With HSE06 ΔSCF on r²SCAN+rVV10 geometries, we obtain for an F atom (bonded to 3 In of the surface) of reacted F2 (split into 2 × F (on In)) on clean In₂O₃(111) (bixbyite, space group Ia-3) (adsorption density 0.56 nm⁻²) (remark: its lab check passed, but had no case like this; other products may be lower) a core-level F 1s binding energy (from the vacuum level of the adsorbate-free surface, calibrated to one measured line) of 690.44 eV.

With hybrid DFT (HSE06), we obtain for the C_O–F_O pair in α-quartz SiO₂ (P3₂21) (total magnetization (μB): 1 for q = 0, 0 for q = -1) (remark: such energies were too low in their lab check) a vertical emission energy if radiative (electron capture at charge 0) of 2.18 eV, a vertical photoionization energy (electron release from charge -1) of 4.55 eV, a vertical emission energy if radiative (hole capture at charge -1) of 3.28 eV and a vertical photoionization energy (hole release from charge 0) of 5.65 eV.

Calculations on SiC (P6₃mc) (WZ, [0001] tension, other σij = 0) with DFT (r2SCAN) yield a strain energy (at 1% tensile strain) of 1.8 meV/atom, a strain energy (at 2.5% tensile strain) of 11.0 meV/atom, a strain energy (at 5% tensile strain) of 42.4 meV/atom, a strain energy (at 7.5% tensile strain) of 91.0 meV/atom, a strain energy (at 10% tensile strain) of 153.3 meV/atom and a strain energy (at 12.5% tensile strain) of 225.1 meV/atom.

Calculations on the Nb_Zr–Y_Zr pair in monoclinic ZrO₂ (charge +1, spin 1/2, about C1 symmetry, nucleus: Zr with 7 O at 2.03 to 2.34 Å, 2.17 Å from the atom with the most spin) with PBEsol on HSE06 geometries yield a quadrupole coupling eQVzz/h of ⁹¹Zr of 20.1 MHz and a net spin on the atom (in its Voronoi cell) of -0.012 electrons.